At the HSE06 level, O on N's site with added H near the interface of Si3N4 on the polar faces of GaN (1.4 Å into the GaN from interface 1, the Ga face, (0001), of GaN against Si3N4) (remark: one site in one model; its depth differs with its charge; not checked against measurements) shows an E_bind(H) (relative to the isolated atom, ε_F at the VBM of GaN, positive if exothermic) of 4.43 eV and an E_bind(H) (isolated-atom reference, exothermic positive, E_F at midgap of GaN) of 2.83 eV.